Relaxed structures from a DFT study of these cases:
- an O vacancy with added NH near the interface of amorphous Al2O3 on amorphous SiO2
- an O vacancy near the interface of amorphous Al2O3 on amorphous SiO2

They can include metastable forms and reference structures, such as a clean host or a free molecule. Learned potentials proposed many of the starting structures, and made any amorphous part.

A periodic cell (Al52HNO147Si35, charge +1, net moment 1 μB), relaxed in r2SCAN:
236
Lattice="11 0 0 0 11 0 0 0 24.3453" pbc="T T T"
Al 2.384 8.438 0.018
Al 5.361 1.021 0.114
Al 2.505 2.924 0.12
O 2.88 6.361 0.174
Si 7.134 7.436 0.225
O 4.189 8.73 0.339
O 1.048 1.974 0.363
Si 8.912 5.178 0.408
O 4.08 2.179 0.496
Al 6.013 4.83 0.573
O 2.371 10.32 0.588
Al 0.863 0.239 0.75
Al 10.526 2.835 0.844
O 7.666 4.37 1.145
O 9.463 1.556 1.193
O 6.079 6.562 1.161
Al 9.861 7.781 1.198
O 8.102 8.333 1.221
Al 3.833 10.039 1.586
O 5.143 0.212 1.724
O 2.645 3.728 1.748
O 9.546 6.064 1.654
O 1.866 8.021 1.673
Al 2.39 6.341 1.9
O 5.447 4.13 2.073
Al 4.179 2.97 2.162
O 10.922 3.575 2.406
O 0.611 10.893 2.505
Al 8.513 1.292 2.571
O 10.52 8.545 2.575
Al 7.424 9.116 2.799
Al 1.256 9.22 2.844
O 7.503 10.86 2.777
Al 5.449 6.801 2.887
O 5.817 8.486 2.939
Al 7.141 4.13 2.991
Al 10.326 5.177 2.995
O 1.21 5.57 2.956
O 7.09 2.295 3.102
O 3.704 6.463 3.142
Al 5.93 0.882 3.241
Al 1.533 3.712 3.171
O 3.064 9.9 3.16
O 4.413 2.01 3.621
O 8.765 4.399 3.717
Al 0.315 0.905 3.917
O 1.648 2.031 3.896
O 6.374 5.641 3.924
O 9.592 1.384 3.988
O 8.395 8.407 4.069
O 10.18 6.287 4.345
Al 10.199 8.02 4.303
O 2.782 4.094 4.416
O 0.963 8.608 4.494
Al 3.033 5.79 4.713
Al 3.857 10.323 4.66
O 5.546 10.845 4.659
Al 3.153 2.368 4.975
Al 9.403 2.39 5.433
Al 9.134 5.21 5.357
O 10.88 3.312 5.474
O 0.239 10.939 5.466
O 2.997 0.568 5.6
O 3.56 8.836 5.596
Al 6.212 5.976 5.739
O 4.384 5.768 5.808
Al 7.882 8.245 5.769
Al 1.873 8.377 5.931
O 8.012 6.419 6.03
O 1.968 6.624 6.038
O 8.384 3.675 6.114
O 6.108 7.765 6.133
O 7.976 10.064 6.098
Al 6.497 0.048 6.192
O 9.838 8.369 6.178
Al 9.694 10.455 6.438
Al 1.594 0.192 6.583
O 6.522 1.694 6.553
O 3.488 3.012 6.69
O 9.474 1.257 6.777
O 10.305 5.494 6.757
Al 4.732 8.557 6.864
O 6.07 4.63 7.007
Al 7.052 3.187 7.118
Al 10.96 3.929 7.078
Al 4.304 4.601 7.242
O 1.697 9.544 7.334
O 5.6 10.027 7.251
Al 9.808 6.975 7.555
O 1.256 1.483 7.721
Al 1.801 6 7.712
O 1.511 4.273 7.777
O 10.126 10.479 8.189
Al 2.516 2.827 8.269
O 3.473 5.922 8.311
Al 10.502 1.307 8.351
O 0.476 7.04 8.403
O 10.116 3.118 8.455
O 8.762 8.12 8.533
O 4.009 8.755 8.508
O 8.681 5.688 8.769
O 7.283 3.278 8.945
O 4.215 3.678 8.977
Al 2.445 9.395 8.986
Al 5.705 9.631 8.988
Al 8.923 9.722 9.219
Al 8.867 4.033 9.269
O 7.319 10.416 9.312
Al 7.728 7.008 9.416
O 6.221 7.948 9.643
O 5.052 0.133 9.728
Al 5.773 3.663 9.852
O 2.004 2.649 9.978
O 2.445 10.837 9.977
Al 3.694 5.372 10.1
O 10.837 1.023 10.197
Al 0.666 6.977 10.177
N 1.644 5.391 10.27
O 1.895 8.259 10.307
O 5.612 5.319 10.383
Al 6.667 0.658 10.511
Al 1.588 1.173 10.827
H 10.511 4.783 10.82
O 9.49 9.876 10.842
O 8.298 1.273 10.891
O 9.701 4.241 10.931
O 5.897 2.432 11.135
O 3.989 6.884 11.117
Al 4.038 10.821 11.132
Si 9.632 0.423 11.208
O 7.773 6.737 11.154
Al 5.843 6.994 11.231
O 10.298 7.224 11.161
Al 1.677 3.826 11.351
Si 2.919 7.996 11.629
O 3.42 4.124 11.739
O 3.694 9.322 11.914
O 5.829 10.924 11.95
O 3.087 0.967 12.091
Si 9.038 7.119 12.145
O 0.942 2.317 12.216
O 7.595 3.972 12.239
Si 9.115 4.327 12.544
Si 6.423 2.955 12.631
O 0.95 4.897 12.602
O 10.13 0.629 12.732
O 1.972 7.363 12.756
O 6.02 7.771 12.801
O 9.264 5.805 13.089
O 8.584 8.293 13.136
Si 10.787 1.977 13.348
Si 3.752 4.037 13.349
O 9.76 3.207 13.437
O 5.359 3.877 13.423
Si 6.106 0.245 13.516
O 6.888 1.686 13.514
Si 1.649 5.975 13.572
Si 3.246 1.105 13.727
Si 7.087 8.42 13.817
O 3.126 2.695 14.03
O 3.088 5.33 14.064
O 6.897 10.019 14.147
O 4.67 0.517 14.197
O 2.133 0.212 14.463
O 0.654 6.383 14.747
O 0.154 1.729 14.881
O 7.076 7.711 15.262
Si 1.072 0.623 15.625
O 0.245 10.366 16.147
Si 10.979 6.513 16.2
O 9.793 5.428 16.426
O 10.345 7.988 16.42
O 1.851 1.308 16.831
Si 6.88 7.835 16.861
O 5.405 7.282 17.22
O 1.152 6.273 17.268
Si 10.687 9.328 17.259
O 7.094 9.413 17.305
O 8.17 1.178 17.606
O 7.807 6.721 17.576
O 1.723 3.741 17.669
Si 8.849 5.508 17.757
O 8.203 4.004 17.95
O 3.214 8.325 17.902
Si 1.882 2.22 18.147
O 9.447 9.961 18.051
Si 7.969 10.582 18.084
Si 1.879 5.237 18.252
O 3.434 5.689 18.264
Si 4.228 7.114 18.282
O 0.723 8.973 18.427
Si 8.019 2.512 18.594
O 3.311 2.006 18.878
O 9.778 6.046 18.976
Si 2.216 8.992 18.978
O 0.753 1.711 19.217
O 6.528 2.278 19.221
O 2.633 10.508 19.24
O 7.294 10.762 19.559
O 1.141 5.232 19.704
O 4.736 7.278 19.829
Si 3.339 0.771 19.932
O 9.061 2.428 19.858
O 4.843 0.388 20.236
Si 6.341 0.948 20.153
Si 10.696 5.731 20.274
O 2.345 8.106 20.329
Si 0.803 1.375 20.823
Si 3.68 7.528 21.043
O 9.758 4.698 21.079
O 2.388 1.193 21.202
Si 9.598 3.13 21.234
O 10.967 0.086 21.298
O 0.004 6.849 21.364
O 0.086 2.591 21.603
O 6.638 1.358 21.659
O 3.39 6.203 21.903
O 4.3 8.646 22.032
O 9.893 8.962 22.15
O 8.58 2.847 22.454
Si 0.015 7.872 22.597
Si 10.094 10.503 22.551
O 8.67 0.232 22.741
Si 7.722 1.528 22.826
O 1.516 8.39 22.898
O 2.493 4.083 23.229
Si 3.436 5.376 23.286
Si 5.054 9.17 23.326
O 5.127 10.742 23.354
O 6.468 8.383 23.488
O 4.964 4.917 23.599
O 8.013 6.246 23.869
O 10.519 7.33 24.043
O 10.817 10.505 23.983
O 6.889 1.756 24.191
O 10.025 4.201 24.222

A periodic cell (Al52HNO147Si35, charge +1, net moment 1 μB), relaxed in r2SCAN:
236
Lattice="11 0 0 0 11 0 0 0 24.3453" pbc="T T T"
Al 2.395 8.418 0.019
Al 5.369 1.023 0.105
Al 2.513 2.926 0.126
O 2.895 6.358 0.193
Si 7.131 7.433 0.213
O 1.058 1.971 0.348
O 4.196 8.729 0.333
Si 8.914 5.178 0.394
O 4.094 2.187 0.492
Al 6.016 4.832 0.566
O 2.371 10.309 0.571
Al 0.866 0.234 0.723
Al 10.535 2.834 0.824
O 7.668 4.365 1.128
O 9.469 1.553 1.156
O 6.085 6.559 1.164
Al 9.858 7.784 1.185
O 8.099 8.335 1.204
O 9.545 6.066 1.639
Al 3.832 10.043 1.571
O 5.141 0.216 1.716
O 1.881 8.014 1.68
O 2.655 3.72 1.761
Al 2.402 6.337 1.921
O 5.452 4.137 2.071
Al 4.191 2.967 2.161
O 10.934 3.564 2.391
Al 8.517 1.284 2.531
O 0.618 10.895 2.48
O 10.521 8.556 2.556
Al 7.419 9.114 2.779
Al 1.26 9.223 2.83
O 7.503 10.856 2.752
Al 5.456 6.796 2.895
O 5.813 8.484 2.933
Al 7.144 4.123 2.977
Al 10.336 5.172 2.968
O 1.211 5.558 2.951
O 7.098 2.29 3.081
O 3.062 9.913 3.146
Al 5.939 0.879 3.229
Al 1.538 3.709 3.183
O 3.712 6.453 3.177
O 4.428 2.016 3.625
O 8.769 4.401 3.684
Al 0.326 0.907 3.889
O 9.601 1.375 3.942
O 1.671 2.022 3.889
O 6.369 5.631 3.944
O 8.39 8.397 4.041
O 10.173 6.293 4.309
Al 10.199 8.024 4.279
O 2.788 4.092 4.445
O 0.971 8.589 4.474
Al 3.861 10.325 4.641
O 5.55 10.845 4.644
Al 3.063 5.78 4.757
Al 3.167 2.36 4.979
Al 9.135 5.218 5.318
Al 9.404 2.389 5.376
O 10.889 3.305 5.408
O 0.248 10.928 5.43
O 3.009 0.565 5.6
O 3.562 8.832 5.564
Al 7.888 8.256 5.744
Al 6.226 5.969 5.758
O 4.385 5.777 5.895
Al 1.877 8.365 5.913
O 8.036 6.429 6.042
O 8.399 3.68 6.064
O 1.986 6.619 6.064
O 6.12 7.765 6.099
O 9.831 8.382 6.141
O 7.971 10.07 6.064
Al 6.5 0.058 6.178
Al 9.692 10.447 6.397
O 6.529 1.706 6.529
Al 1.592 0.171 6.557
O 9.473 1.253 6.718
O 3.499 2.998 6.726
O 10.324 5.495 6.705
Al 4.746 8.562 6.821
Al 10.942 3.919 7.014
O 6.1 4.619 7.009
Al 7.102 3.182 7.107
O 5.602 10.03 7.231
Al 4.336 4.565 7.298
O 1.702 9.53 7.31
Al 9.752 6.94 7.522
O 1.243 1.462 7.688
O 1.484 4.254 7.741
Al 1.758 5.984 7.723
O 10.116 10.483 8.148
Al 2.446 2.794 8.221
Al 10.479 1.307 8.309
O 10.128 3.108 8.382
O 3.381 5.832 8.448
O 0.435 7.054 8.377
O 8.743 8.128 8.495
O 4.022 8.715 8.461
O 8.711 5.703 8.739
O 7.38 3.256 8.907
Al 2.466 9.363 8.948
O 4.368 3.689 9.012
Al 5.713 9.612 8.966
Al 8.921 9.726 9.188
Al 8.949 4.042 9.3
O 7.315 10.408 9.293
Al 7.748 7.007 9.416
O 6.221 7.932 9.633
O 5.052 0.107 9.715
O 2.033 2.652 9.949
Al 5.939 3.631 9.854
O 2.431 10.8 9.942
Al 3.947 5.26 10.105
O 10.834 1.031 10.153
Al 0.546 7.08 10.154
O 1.939 8.169 10.236
H 0.158 4.903 10.26
N 1.119 5.305 10.307
O 5.765 5.298 10.4
Al 6.667 0.633 10.516
Al 1.584 1.153 10.78
O 9.499 9.891 10.8
O 8.286 1.252 10.89
O 9.646 4.141 10.881
O 5.952 2.418 11.139
O 4.022 6.798 11.089
Al 4.04 10.788 11.11
Si 9.635 0.432 11.18
O 7.792 6.788 11.157
Al 5.899 7.004 11.246
O 10.278 7.42 11.198
Al 1.628 3.788 11.354
O 3.382 4.202 11.642
Si 2.95 7.925 11.568
O 3.726 9.255 11.825
O 3.074 0.931 12.045
O 5.812 10.912 11.952
O 0.943 2.29 12.178
Si 9.048 7.14 12.174
O 7.566 4.036 12.36
Si 9.151 4.316 12.41
O 0.979 4.869 12.624
O 10.142 0.621 12.702
Si 6.451 2.953 12.651
O 1.984 7.342 12.703
O 6.002 7.762 12.819
O 9.332 5.791 13.018
O 8.56 8.286 13.187
Si 10.767 1.986 13.316
Si 3.727 4.052 13.28
O 9.767 3.221 13.388
O 5.308 3.838 13.376
Si 6.083 0.247 13.519
O 6.888 1.671 13.53
Si 1.664 5.985 13.564
Si 3.213 1.113 13.678
Si 7.062 8.415 13.844
O 3.055 2.714 13.916
O 3.113 5.346 14.028
O 4.639 0.556 14.174
O 6.843 10.012 14.169
O 2.11 0.214 14.417
O 0.69 6.401 14.748
O 0.143 1.736 14.851
O 7.043 7.705 15.285
Si 1.058 0.628 15.589
O 0.233 10.377 16.13
Si 10.995 6.515 16.197
O 9.806 5.434 16.417
O 10.362 7.99 16.412
O 1.866 1.306 16.783
Si 6.872 7.824 16.884
O 5.411 7.244 17.25
Si 10.688 9.337 17.245
O 1.158 6.263 17.274
O 7.077 9.403 17.33
O 8.167 1.171 17.599
O 7.824 6.723 17.584
O 1.703 3.723 17.653
Si 8.863 5.505 17.749
O 8.217 4 17.936
O 3.199 8.271 17.887
O 9.441 9.954 18.038
Si 1.881 2.199 18.112
Si 7.964 10.578 18.086
Si 1.872 5.212 18.252
O 3.433 5.646 18.274
Si 4.22 7.075 18.291
O 0.728 8.998 18.414
Si 8.026 2.511 18.58
O 3.307 1.999 18.853
O 9.789 6.034 18.975
Si 2.223 8.979 18.954
O 0.752 1.66 19.169
O 6.535 2.287 19.212
O 2.692 10.486 19.182
O 7.303 10.773 19.566
O 1.139 5.2 19.705
O 9.068 2.421 19.846
O 4.717 7.259 19.839
Si 3.349 0.758 19.9
O 4.852 0.408 20.24
Si 6.351 0.964 20.152
Si 10.697 5.71 20.276
O 2.333 8.117 20.323
Si 0.8 1.358 20.782
Si 3.661 7.533 21.046
O 9.74 4.689 21.081
O 2.378 1.147 21.164
Si 9.618 3.114 21.219
O 10.923 0.103 21.274
O 0.023 6.819 21.369
O 0.129 2.61 21.543
O 6.65 1.387 21.655
O 3.372 6.214 21.917
O 4.292 8.657 22.023
O 9.915 8.944 22.119
O 8.647 2.786 22.465
Si 10.081 10.487 22.53
Si 0.029 7.858 22.587
O 8.634 0.167 22.741
Si 7.737 1.501 22.826
O 1.53 8.371 22.898
O 2.494 4.087 23.239
Si 3.437 5.379 23.292
Si 5.055 9.171 23.316
O 5.136 10.742 23.348
O 6.462 8.372 23.473
O 4.968 4.921 23.591
O 8.009 6.243 23.856
O 10.52 7.333 24.034
O 10.82 10.505 23.953
O 6.904 1.745 24.19
O 10.034 4.207 24.212

A periodic cell (Al52HNO147Si35, charge +2), relaxed in r2SCAN:
236
Lattice="11 0 0 0 11 0 0 0 24.3453" pbc="T T T"
Al 2.391 8.395 0.019
Al 5.383 1.021 0.091
Al 2.513 2.91 0.127
O 2.898 6.346 0.207
Si 7.126 7.43 0.219
O 1.053 1.961 0.342
O 4.187 8.736 0.321
Si 8.915 5.177 0.407
O 4.101 2.179 0.487
Al 6.018 4.831 0.572
O 2.341 10.297 0.569
Al 0.835 0.225 0.712
Al 10.536 2.83 0.822
O 7.671 4.364 1.147
O 9.485 1.537 1.163
O 6.082 6.558 1.176
Al 9.861 7.775 1.182
O 8.102 8.326 1.21
Al 3.814 10.058 1.546
O 5.143 0.21 1.706
O 9.544 6.06 1.658
O 1.886 8 1.687
O 2.657 3.699 1.77
Al 2.409 6.327 1.933
O 5.454 4.134 2.082
Al 4.2 2.954 2.153
O 10.936 3.557 2.397
Al 8.518 1.274 2.527
O 0.607 10.887 2.477
O 10.526 8.546 2.556
Al 7.431 9.103 2.783
Al 1.261 9.221 2.816
O 7.507 10.846 2.755
Al 5.462 6.787 2.905
Al 7.147 4.113 2.982
Al 10.343 5.163 2.978
O 1.224 5.545 2.978
O 5.833 8.467 2.972
O 7.101 2.28 3.082
O 3.064 9.915 3.134
Al 5.945 0.865 3.216
Al 1.543 3.695 3.188
O 3.718 6.442 3.197
O 4.427 2 3.622
O 8.772 4.382 3.715
Al 0.317 0.898 3.88
O 9.597 1.372 3.947
O 1.667 2.007 3.899
O 6.372 5.622 3.966
O 8.41 8.401 4.054
O 10.177 6.289 4.319
Al 10.21 8.02 4.279
O 2.792 4.072 4.466
O 0.978 8.587 4.469
Al 3.868 10.321 4.623
O 5.554 10.843 4.645
Al 3.065 5.761 4.764
Al 3.171 2.34 4.966
Al 9.138 5.228 5.327
Al 9.408 2.395 5.37
O 10.903 3.294 5.428
O 0.234 10.912 5.427
O 3.011 0.551 5.605
O 3.574 8.833 5.564
Al 7.896 8.253 5.746
Al 6.224 5.968 5.769
O 4.372 5.773 5.933
Al 1.894 8.355 5.894
O 8.442 3.691 6.118
O 8.044 6.431 6.071
O 1.977 6.614 6.08
O 6.128 7.762 6.115
O 7.974 10.063 6.078
Al 6.509 0.064 6.166
O 9.841 8.372 6.174
Al 9.692 10.438 6.403
Al 1.583 0.143 6.537
O 6.546 1.711 6.521
O 9.47 1.254 6.721
O 10.342 5.511 6.721
O 3.503 2.986 6.75
Al 4.762 8.579 6.816
Al 10.91 3.918 7.025
O 6.11 4.612 7.008
Al 7.115 3.18 7.114
O 5.615 10.045 7.237
Al 4.349 4.547 7.314
O 1.696 9.501 7.307
Al 9.731 6.928 7.549
O 1.222 1.43 7.675
Al 1.732 5.965 7.717
O 1.452 4.239 7.777
Al 2.388 2.756 8.149
O 10.117 10.486 8.161
Al 10.46 1.303 8.295
O 10.136 3.106 8.422
O 3.323 5.831 8.505
O 0.415 6.926 8.515
O 4.047 8.721 8.465
O 8.774 8.13 8.552
O 8.689 5.707 8.755
O 7.396 3.248 8.92
Al 2.489 9.36 8.924
O 4.448 3.756 9.042
Al 5.728 9.641 8.969
Al 8.929 9.739 9.214
Al 8.948 4.05 9.308
O 7.328 10.425 9.318
Al 7.742 7.019 9.439
O 5.078 0.162 9.704
O 6.224 7.959 9.66
O 2.074 2.614 9.9
Al 5.995 3.665 9.888
O 2.452 10.795 9.914
Al 4.034 5.3 10.087
O 10.846 1.045 10.159
O 1.968 8.179 10.242
Al 0.535 7.151 10.255
O 5.834 5.341 10.443
Al 6.687 0.665 10.523
Al 1.583 1.114 10.748
H 10.976 5.001 10.675
N 0.956 5.362 10.841
O 9.495 9.936 10.829
O 8.296 1.308 10.893
O 9.565 4.206 10.924
O 4.045 6.801 11.122
Al 4.068 10.838 11.087
Si 9.635 0.477 11.191
O 5.968 2.471 11.188
O 7.825 6.864 11.187
Al 1.717 3.686 11.264
Al 5.933 7.049 11.285
O 10.317 7.542 11.329
Si 3.01 7.974 11.547
O 3.376 4.214 11.638
O 3.807 9.287 11.775
O 3.039 0.934 12.021
O 5.822 10.963 11.96
O 0.946 2.357 12.164
Si 9.045 7.227 12.236
O 0.945 5.119 12.344
O 7.541 4.076 12.503
Si 9.107 4.379 12.47
O 10.14 0.697 12.709
Si 6.427 2.977 12.716
O 2.041 7.477 12.735
O 5.997 7.776 12.865
O 9.324 5.856 13.05
O 8.54 8.355 13.25
Si 10.78 2.044 13.332
Si 3.693 4.038 13.283
O 9.851 3.332 13.413
O 5.264 3.86 13.422
Si 6.057 0.267 13.542
Si 1.662 6.134 13.533
O 6.857 1.692 13.589
Si 3.168 1.099 13.664
O 3.004 2.706 13.894
Si 7.038 8.442 13.905
O 2.989 5.316 13.983
O 4.594 0.564 14.16
O 6.789 10.033 14.215
O 2.051 0.193 14.365
O 0.599 6.361 14.665
O 0.167 1.778 14.856
O 7.033 7.71 15.326
Si 1.043 0.62 15.581
O 0.18 10.396 16.114
Si 10.967 6.486 16.175
O 9.76 5.435 16.39
O 10.403 7.982 16.387
O 1.916 1.26 16.746
Si 6.849 7.809 16.929
O 1.171 6.17 17.178
Si 10.68 9.334 17.238
O 5.394 7.195 17.254
O 7.033 9.387 17.375
O 8.161 1.144 17.595
O 7.816 6.715 17.614
O 1.653 3.649 17.655
Si 8.847 5.487 17.752
O 8.214 3.979 17.922
O 3.145 8.158 17.855
O 9.413 9.906 18.027
Si 1.878 2.126 18.102
Si 7.949 10.559 18.107
Si 1.861 5.146 18.217
O 3.429 5.556 18.231
Si 4.194 6.995 18.282
O 0.735 9.023 18.398
Si 8.024 2.49 18.572
O 3.296 1.968 18.864
Si 2.237 8.946 18.925
O 9.802 6.007 18.957
O 0.746 1.52 19.115
O 2.804 10.428 19.085
O 6.532 2.277 19.199
O 7.314 10.775 19.593
O 1.142 5.199 19.672
O 9.074 2.397 19.829
O 4.676 7.199 19.829
Si 3.364 0.701 19.881
Si 6.359 0.973 20.168
O 4.865 0.413 20.277
Si 10.701 5.681 20.268
O 2.325 8.129 20.322
Si 0.785 1.28 20.742
Si 3.644 7.52 21.046
O 2.349 1.007 21.129
O 9.745 4.653 21.067
Si 9.662 3.072 21.195
O 10.835 0.101 21.279
O 0.199 2.606 21.443
O 0.03 6.782 21.369
O 6.674 1.437 21.656
O 3.352 6.213 21.932
O 4.306 8.644 22.003
O 9.907 8.899 22.119
O 8.765 2.682 22.479
Si 10.032 10.442 22.538
Si 0.029 7.823 22.587
O 8.564 0.074 22.768
Si 7.759 1.468 22.835
O 1.526 8.347 22.899
O 2.493 4.078 23.248
Si 3.436 5.371 23.3
Si 5.054 9.168 23.302
O 5.14 10.741 23.335
O 6.458 8.368 23.48
O 4.969 4.918 23.599
O 8.002 6.234 23.869
O 10.522 7.299 24.038
O 10.788 10.479 23.953
O 6.922 1.745 24.193
O 10.03 4.207 24.221

A periodic cell (Al52HNO147Si35, charge +2), relaxed in r2SCAN:
236
Lattice="11 0 0 0 11 0 0 0 24.3453" pbc="T T T"
Al 2.394 8.372 0.026
Al 5.38 0.998 0.103
Al 2.52 2.896 0.134
O 2.898 6.327 0.207
Si 7.13 7.408 0.223
O 4.192 8.705 0.336
O 1.064 1.945 0.358
Si 8.92 5.153 0.407
O 4.105 2.162 0.499
Al 6.024 4.81 0.576
O 2.352 10.274 0.578
Al 0.852 0.207 0.72
Al 10.544 2.811 0.831
O 9.487 1.523 1.168
O 7.676 4.342 1.151
O 6.087 6.537 1.18
Al 9.863 7.755 1.185
O 8.104 8.305 1.215
Al 3.822 10.029 1.559
O 5.144 0.188 1.717
O 9.553 6.038 1.656
O 1.883 7.976 1.691
O 2.662 3.692 1.776
Al 2.411 6.303 1.936
O 5.459 4.118 2.087
Al 4.204 2.941 2.163
O 10.942 3.542 2.404
Al 8.52 1.256 2.531
O 0.613 10.868 2.483
O 10.526 8.528 2.559
Al 7.431 9.085 2.786
Al 1.263 9.199 2.821
O 7.509 10.828 2.76
Al 5.465 6.768 2.908
Al 7.15 4.095 2.987
Al 10.345 5.146 2.984
O 1.229 5.529 2.991
O 5.832 8.45 2.973
O 7.103 2.262 3.089
O 3.065 9.89 3.143
Al 5.947 0.848 3.224
Al 1.546 3.679 3.196
O 3.721 6.423 3.199
O 4.43 1.985 3.63
O 8.775 4.364 3.72
Al 0.32 0.88 3.885
O 1.67 1.99 3.904
O 9.6 1.355 3.95
O 6.375 5.605 3.971
O 8.408 8.385 4.059
O 10.175 6.273 4.323
Al 10.209 8.004 4.283
O 2.796 4.054 4.472
O 0.977 8.57 4.475
Al 3.868 10.303 4.632
O 5.554 10.825 4.651
Al 3.063 5.746 4.765
Al 3.173 2.323 4.973
Al 9.137 5.212 5.332
Al 9.409 2.381 5.371
O 10.904 3.28 5.432
O 0.235 10.896 5.432
O 3.012 0.535 5.612
O 3.572 8.815 5.573
Al 6.224 5.952 5.773
Al 7.895 8.238 5.751
O 4.371 5.759 5.935
Al 1.891 8.339 5.9
O 8.44 3.675 6.12
O 8.045 6.416 6.077
O 1.974 6.598 6.083
O 6.128 7.747 6.122
O 7.973 10.048 6.083
Al 6.508 0.048 6.173
O 9.84 8.357 6.178
Al 9.691 10.424 6.407
Al 1.583 0.129 6.543
O 6.543 1.695 6.526
O 9.47 1.24 6.723
O 10.342 5.495 6.725
O 3.502 2.97 6.755
Al 4.761 8.561 6.824
Al 10.911 3.903 7.03
O 6.108 4.597 7.013
Al 7.113 3.164 7.117
O 5.613 10.03 7.242
Al 4.346 4.533 7.316
O 1.694 9.486 7.313
Al 9.727 6.912 7.551
O 1.222 1.415 7.681
Al 1.729 5.95 7.72
O 1.451 4.223 7.783
Al 2.39 2.742 8.157
O 10.114 10.472 8.166
Al 10.459 1.289 8.299
O 10.133 3.091 8.426
O 3.321 5.819 8.507
O 0.413 6.912 8.517
O 4.044 8.708 8.472
O 8.771 8.116 8.555
O 8.686 5.692 8.757
O 7.393 3.234 8.923
Al 2.487 9.349 8.929
O 4.441 3.741 9.046
Al 5.723 9.628 8.974
Al 8.925 9.725 9.216
Al 8.945 4.036 9.311
O 7.324 10.412 9.322
Al 7.738 7.005 9.441
O 5.073 0.149 9.709
O 6.221 7.945 9.663
O 2.071 2.599 9.908
Al 5.99 3.652 9.889
O 2.448 10.783 9.921
Al 4.03 5.287 10.09
O 10.842 1.032 10.164
O 1.965 8.166 10.245
Al 0.533 7.137 10.256
O 5.83 5.328 10.443
Al 6.682 0.654 10.526
H 10.974 4.988 10.677
Al 1.577 1.1 10.756
N 0.954 5.349 10.844
O 9.49 9.923 10.832
O 8.291 1.295 10.897
O 9.563 4.193 10.926
O 4.041 6.787 11.126
Al 4.063 10.826 11.094
Si 9.63 0.464 11.194
O 5.963 2.46 11.191
O 7.822 6.848 11.188
Al 1.713 3.672 11.27
Al 5.93 7.036 11.286
O 10.314 7.528 11.329
Si 3.007 7.962 11.549
O 3.372 4.202 11.643
O 3.805 9.273 11.779
O 3.031 0.917 12.033
O 5.817 10.954 11.965
O 0.941 2.344 12.171
Si 9.042 7.214 12.236
O 0.941 5.106 12.347
O 7.536 4.066 12.502
Si 9.102 4.367 12.472
O 10.135 0.683 12.713
Si 6.423 2.967 12.718
O 2.037 7.465 12.736
O 5.995 7.767 12.865
O 9.32 5.845 13.052
O 8.539 8.347 13.245
Si 10.773 2.031 13.336
Si 3.688 4.028 13.288
O 9.844 3.319 13.416
O 5.26 3.851 13.426
Si 6.054 0.258 13.546
Si 1.656 6.123 13.535
O 6.854 1.684 13.591
Si 3.166 1.089 13.675
O 3.001 2.697 13.9
Si 7.037 8.433 13.902
O 2.982 5.306 13.987
O 4.593 0.556 14.167
O 6.788 10.024 14.216
O 2.055 0.189 14.391
O 0.589 6.353 14.663
O 0.155 1.762 14.862
O 7.037 7.699 15.321
Si 1.033 0.612 15.597
O 0.182 10.376 16.12
Si 10.956 6.481 16.172
O 9.76 5.418 16.394
O 10.376 7.972 16.381
O 1.88 1.26 16.775
Si 6.855 7.806 16.924
O 1.17 6.19 17.172
Si 10.674 9.314 17.241
O 5.394 7.213 17.253
O 7.048 9.383 17.365
O 8.162 1.139 17.606
O 1.689 3.672 17.636
O 7.809 6.701 17.609
Si 8.844 5.478 17.754
O 8.212 3.971 17.938
O 3.175 8.22 17.883
O 9.421 9.904 18.039
Si 1.882 2.154 18.112
Si 7.955 10.553 18.11
Si 1.867 5.169 18.209
O 3.427 5.599 18.232
Si 4.202 7.031 18.292
O 0.726 8.974 18.395
Si 8.021 2.481 18.588
O 3.309 1.966 18.851
O 9.802 6.014 18.95
Si 2.218 8.951 18.954
O 0.751 1.61 19.16
O 6.531 2.262 19.218
O 2.703 10.455 19.163
O 7.314 10.757 19.595
O 1.142 5.201 19.662
O 9.068 2.387 19.845
O 4.69 7.207 19.84
Si 3.353 0.723 19.898
O 4.854 0.377 20.245
Si 6.349 0.945 20.169
Si 10.703 5.688 20.259
O 2.324 8.102 20.33
Si 0.798 1.316 20.776
O 9.751 4.657 21.054
Si 3.647 7.504 21.053
O 2.376 1.105 21.157
Si 9.625 3.084 21.213
O 10.92 0.064 21.27
O 0.025 6.788 21.361
O 0.135 2.576 21.532
O 6.638 1.381 21.671
O 3.36 6.189 21.93
O 4.296 8.625 22.022
O 9.909 8.907 22.123
O 8.658 2.763 22.465
Si 10.074 10.452 22.526
Si 0.025 7.821 22.587
O 8.629 0.141 22.728
Si 7.742 1.48 22.829
O 1.525 8.331 22.907
O 2.497 4.059 23.251
Si 3.44 5.351 23.302
Si 5.053 9.143 23.317
O 5.13 10.716 23.352
O 6.462 8.349 23.485
O 4.972 4.898 23.605
O 8.003 6.21 23.872
O 10.511 7.289 24.033
O 10.807 10.475 23.952
O 6.92 1.716 24.203
O 10.037 4.182 24.223
